{"compound": "TlCs2H3F6", "space_group": "C2/m", "method": "HSE06", "remark": "doubtful: it includes the strain energy of another functional's geometry", "formation energy referenced to the R-3m phases of CsHF2 and TlHF2 [meV atom⁻¹]": 0.082}
{"compound": "Tl2CsH3F6", "space_group": "C2/m", "method": "HSE06", "remark": "doubtful: it includes the strain energy of another functional's geometry", "formation energy referenced to the R-3m phases of CsHF2 and TlHF2 [meV atom⁻¹]": 0.080}